Simulation summary

zirconium titanium tin oxide (Zr4TiSn3O16) (Pmm2, #25) was studied in MACE-MPA-0 (machine-learned potential) (remark: doubtful: the cell and its end members may not have kept one structure), where its mixing enthalpy with respect to Pmma ZrTiO4 and Pmma ZrSnO4 equals 0.824 meV/atom.